HSE06 (partly with r2SCAN force constants) + T-matrix and Boltzmann transport predicts that Si-site Pb (Pb_{Si}) in beta-Si3N4 in P6_3/m (direction-averaged value for charge-neutral defects) (remark: the same calculation in r2SCAN missed its lab check; this method makes the pure crystal's conductivity far too high; a defect's relative effect may be much too large) has a defect concentration giving ΔκL/κL,0 = −10% at 300 K of 1.3e+18 cm⁻³ and a defect concentration giving ΔκL/κL,0 = −50% at 300 K of 2.5e+19 cm⁻³.
HSE06 (partly with r2SCAN force constants) + T-matrix and Boltzmann transport gives Al-site W (W_{Al}) in wurtzite AlN in P6_3mc (defect charge +2, spin moment 1 μB, scattering by free carriers excluded, direction-averaged) (remark: the same calculation in r2SCAN missed its lab check on dopants that give free carriers; the defect's scattering is probably a little low; leaves out scattering by the defect's spin or reorientation; from a small supercell, whose images affect the defect strongly; the force constants are rough) a defect concentration giving ΔκL/κL,0 = −10% at 300 K of 1.2e+18 cm⁻³ and a defect concentration giving ΔκL/κL,0 = −50% at 300 K of 2.6e+19 cm⁻³.
HSE06 (partly with r2SCAN force constants) + T-matrix and Boltzmann transport predicts that O-site Se (Se_{O}) in β-Ga2O3 (off-site Se on a threefold O site with two octahedral Ga neighbors, q = +2, no phonon scattering by free carriers, averaged over crystal directions) (remark: the same calculation in r2SCAN missed its lab check on dopants that give free carriers; the defect's scattering is probably a little low) has a defect concentration giving ΔκL/κL,0 = −10% at 300 K of 2.6e+19 cm⁻³ and a defect concentration giving ΔκL/κL,0 = −50% at 300 K of 4.1e+20 cm⁻³.
PBEsol (partly with r2SCAN force constants) + T-matrix and Boltzmann transport gives Al-site Zr (Zr_{Al}) in zincblende AlSb (defect charge +1, carrier-phonon scattering not included) (remark: the same calculation in r2SCAN missed its lab check on dopants that give free carriers; the defect's scattering is probably a little low) a defect concentration giving ΔκL/κL,0 = −10% at 300 K of 2.4e+18 cm⁻³ and a defect concentration giving ΔκL/κL,0 = −50% at 300 K of 5e+19 cm⁻³.
HSE06 (partly with r2SCAN force constants) + T-matrix and Boltzmann transport predicts that In-site Mn (Mn_{In}) in bixbyite In2O3 (C2-symmetric In site, charge +2, 2 unpaired electrons, free-carrier scattering excluded) (remark: the same calculation in r2SCAN missed its lab check on dopants that give free carriers; the defect's scattering is probably a little low; leaves out scattering by the defect's spin or reorientation) has a defect concentration giving ΔκL/κL,0 = −10% at 300 K of 3.9e+19 cm⁻³ and a defect concentration giving ΔκL/κL,0 = −50% at 300 K of 8e+20 cm⁻³.
PBEsol (partly with r2SCAN force constants) + T-matrix and Boltzmann transport predicts that P at an interstitial site (P_{i}) in monoclinic HfO2 in P2_1/c (charge state +3, free-carrier scattering neglected, directionally averaged) (remark: the same calculation in r2SCAN missed its lab check on dopants that give free carriers; the defect's scattering is probably a little low; the host's anharmonic force constants fit less well than usual) has a defect concentration giving ΔκL/κL,0 = −10% at 300 K of 2.7e+19 cm⁻³ and a defect concentration giving ΔκL/κL,0 = −50% at 300 K of 4.3e+20 cm⁻³.
r2SCAN + T-matrix and Boltzmann transport gives As on Se's site in zinc-blende ZnSe in F-43m (charge -1, no free-carrier scattering) (remark: this method missed its lab check on dopants that give free carriers; the defect's scattering is probably a little low; the change in the bonds probably reaches beyond the atoms calculated) a defect concentration giving ΔκL/κL,0 = −10% at 300 K of 2.1e+20 cm⁻³.
r2SCAN + T-matrix and Boltzmann transport predicts that Te-site Ge (Ge_{Te}) in zincblende ZnTe (defect charge -2, carrier-phonon scattering not included) (remark: this method missed its lab check on dopants that give free carriers; the defect's scattering is probably a little low; the change in the bonds probably reaches beyond the atoms calculated) has a defect concentration giving ΔκL/κL,0 = −10% at 300 K of 5.1e+19 cm⁻³ and a defect concentration giving ΔκL/κL,0 = −50% at 300 K of 6.9e+20 cm⁻³.
PBEsol (partly with r2SCAN force constants) + T-matrix and Boltzmann transport predicts that N at an interstitial site (N_{i}) in sapphire (Al2O3) (charge state +3, free-carrier scattering neglected, directionally averaged) (remark: the same calculation in r2SCAN missed its lab check on dopants that give free carriers; the defect's scattering is probably a little low) has a defect concentration giving ΔκL/κL,0 = −10% at 300 K of 2.4e+19 cm⁻³ and a defect concentration giving ΔκL/κL,0 = −50% at 300 K of 4.1e+20 cm⁻³.
PBEsol (partly with r2SCAN force constants) + T-matrix and Boltzmann transport predicts that Re on C's site in 4H-SiC in P63mc (4H polytype, quasi-cubic (k) C site, charge +3, Re relaxed off the site, no free-carrier scattering, averaged over directions) (remark: the same calculation in r2SCAN missed its lab check on dopants that give free carriers; the defect's scattering is probably a little low; from a small supercell, whose images affect the defect strongly) has a defect concentration giving ΔκL/κL,0 = −10% at 300 K of 6.6e+17 cm⁻³ and a defect concentration giving ΔκL/κL,0 = −50% at 300 K of 1.4e+19 cm⁻³.
HSE06 (partly with r2SCAN force constants) + T-matrix and Boltzmann transport gives La on B's site in zinc-blende BP in F-43m (charge +1, 1 unpaired electron, La relaxed off the site, no free-carrier scattering) (remark: the same calculation in r2SCAN missed its lab check on dopants that give free carriers; leaves out scattering by the defect's spin or reorientation; rough, as its electronic state depends on the k-points) a defect concentration giving ΔκL/κL,0 = −10% at 300 K of 8.2e+17 cm⁻³ and a defect concentration giving ΔκL/κL,0 = −50% at 300 K of 1.3e+19 cm⁻³.
PBEsol (partly with r2SCAN force constants) + T-matrix and Boltzmann transport gives O-site Br (Br_{O}) in ZnInGaO4 in R3m (defects of charge +1 on oxygen sites surrounded by 1 Ga and 3 Zn, ordered structural model, phonon scattering by carriers ignored, mean over crystal directions) (remark: the same calculation in r2SCAN missed its lab check on dopants that give free carriers; the defect's scattering is probably a little low; the real, disordered material conducts heat much less well) a defect concentration giving ΔκL/κL,0 = −10% at 300 K of 2.5e+19 cm⁻³ and a defect concentration giving ΔκL/κL,0 = −50% at 300 K of 8.1e+20 cm⁻³.
PBEsol (partly with r2SCAN force constants) + T-matrix and Boltzmann transport gives Ga-site Sb (Sb_{Ga}) in wurtzite GaN in P6_3mc (defect charge +1, spin moment 1 μB, scattering by free carriers excluded, direction-averaged) (remark: the same calculation in r2SCAN missed its lab check on dopants that give free carriers; the defect's scattering is probably a little low; leaves out scattering by the defect's spin or reorientation) a defect concentration giving ΔκL/κL,0 = −10% at 300 K of 2e+18 cm⁻³ and a defect concentration giving ΔκL/κL,0 = −50% at 300 K of 4.3e+19 cm⁻³.
r2SCAN + T-matrix and Boltzmann transport gives Ga-site Hf (Hf_{Ga}) in ZB GaAs (neutral charge state with 1 unpaired electron) (remark: this method missed its lab check; leaves out scattering by the defect's spin or reorientation; the force constants are rough; sensitive to a small gap between the defect's levels) a defect concentration giving ΔκL/κL,0 = −10% at 300 K of 5e+18 cm⁻³ and a defect concentration giving ΔκL/κL,0 = −50% at 300 K of 1e+20 cm⁻³.
r2SCAN + T-matrix and Boltzmann transport gives substitutional Ba (Ba_{Si}) in diamond cubic Si (net charge +1 e, 1 unpaired e⁻, Ba relaxed away from the ideal site, free-carrier scattering not included) (remark: this method missed its lab check on dopants that give free carriers; leaves out scattering by the defect's spin or reorientation; rough, as an atom is too loosely held to be harmonic) a defect concentration giving ΔκL/κL,0 = −10% at 300 K of 1.1e+18 cm⁻³ and a defect concentration giving ΔκL/κL,0 = −50% at 300 K of 2e+19 cm⁻³.
PBEsol (partly with r2SCAN force constants) + T-matrix and Boltzmann transport predicts that W at an interstitial site (W_{i}) in c-BN (electrically neutral) (remark: the same calculation in r2SCAN missed its lab check; from a small supercell, whose images affect the defect strongly) has a defect concentration giving ΔκL/κL,0 = −10% at 300 K of 8.5e+17 cm⁻³ and a defect concentration giving ΔκL/κL,0 = −50% at 300 K of 1.3e+19 cm⁻³.